DFT results

With GGA-PBEsol, we obtain for GaAlOs$_{4}$La$_{4}$ (No. 5) a mean first-shell distance ⟨R⟩ for the Os site of 2.843 angstrom.